Simulation summary

formula  space group  theory  remark  theoretical electronic band gap [eV]
infinite-layer CaFeO2  P4/mmm, No. 123  HSE06  doubtful  0.72